DFT results

Formula	Space group	Theory	Remark	Alloy formation enthalpy from the P21/c parent compounds TeSe2O6 and TiSe2O6 [meV per atom]
TiTeSe4O12	P-1	PBE0-1/3	doubtful: it includes the strain energy of another functional's geometry	3.897